Simulation summary

According to r2SCAN meta-GGA, a (0001)-oriented HfSi₂N₄ surface (space group No. 164) has a surface energy of 0.07 J/m². At the r2SCAN meta-GGA level, Ca₁₁As₄Se₅ (space group No. 2) shows a net spin moment of 0.00 μB per atom. According to HSE06+D3, Ga₇Zn₄O₄N₇HF (space group No. 31) has a computed energy gap of 2.46 eV. At the r2SCAN meta-GGA level, Al₈ScTh₃ (space group No. 191) shows a compression modulus of 82 GPa. According to r2SCANh, InAg₂TlS₄ (space group No. 82) has a computed energy gap of 0.87 eV. According to r2SCAN+U, Mg14FeCrO16 (space group Pmmm) has an E_form of -2.85 eV/atom. At the r2SCAN meta-GGA level, ZnPd₁₂Sb₃ (space group No. 123) shows a compression modulus of 161 GPa. According to r2SCAN meta-GGA, a (011̄4)-oriented Pt₂NiSc₃ surface (space group No. 164) (non-spin-polarized) has a workfunction of 3.42 eV. According to r2SCAN+rVV10, LiInSeS (space group Pna21) has a ρ of 3.99 g/cm^3, a ΔE vs. competing phases of 1 meV per atom and a cohesive energy of the solid of 3.59 eV/atom. According to HSE06+D3, Hg₃B₂F₁₁Cl (space group No. 148) has an average volume per atom of 14.3 Å3/atom. At the an estimate of Ce³⁺'s light (r2SCAN+U ΔSCF and a learned potential's force constants, scaled to measurement) level, Mg₂Gd₂CaSi₃O₁₂ (space group No. 142) shows an estimated photon energy of 5d → 4f emission from trivalent cerium of 2.04 eV. At the r2SCAN+rVV10 level, MnGeO₇S (space group No. 147) shows an E_form of -1.63 eV/atom.